Simulation summary

## NbRuNiCu (Pmmm)
WC results
mean carrier speed at the Fermi energy: 3.739 10⁵ m/s

## hexagonal RbCsY2Se4 (No. 187)
DFT-HSE06 results
calculated E_gap: 2.79 eV

## MnRu3Ga2 (P-3m1)
SevenNet-0 (machine-learned potential) results
formation enthalpy: -0.28 eV per atom

## monoclinic Cs2OsO2Cl4 (No. 12)
r²SCAN+D3(BJ)-ATM results
lowest ω_opt(Γ) (< 0 if imaginary): 34.65 cm⁻¹
mean clamped-ion dielectric constant: 3.061
static refractive index n(0) averaged over directions: 1.750

## orthorhombic Ca4SeTe3 (No. 65)
DFT-r2SCAN results
atomic volume: 31.0 Å³/atom

## VSe2 (P63/mmc), on the lattice of VS2
BEEF-vdW results
remark: without LO-TO splitting
maximum zone-center phonon frequency (no LO-TO splitting): 362 cm⁻¹

## tetragonal AuGaTe2 (No. 122), +1.2% uniaxial strain along [110]
r²SCAN0 results
energy relative to the unstrained structure: 0.876 meV atom⁻¹
stress along the uniaxial loading direction (positive for tension): 0.800 GPa

## TiSi3C4 (P3m1), +0.8% uniaxial strain along [0001]
PET-OMAD-S (machine-learned potential) results
energy relative to the unstrained structure: 0.938 meV atom⁻¹
stress along the uniaxial loading direction (positive for tension): 3.280 GPa

## tetragonal TlNaS (No. 129)
PET-OMAD-S+D3(BJ) (machine-learned potential) results
lowest ω_opt(Γ) (< 0 if imaginary): 48.64 cm⁻¹

## orthorhombic vanadia (No. 59), +2.25% shear strain between [010] and [100]
DFT-r2SCAN results
remark: doubtful: two programs disagree under PBEsol
minimum first-shell distance around V: 1.573 angstrom

## tetragonal LaRu2Ge2 (No. 139), on the lattice of LaCo2Ge2
DFT (LDA) results
electronic density of states near the Fermi level (within about 0.2 eV): 0.573 states/eV per atom

## hexagonal BaAu5 (No. 191)
PET-OMat-S (machine-learned potential) results
formation enthalpy: -0.46 eV per atom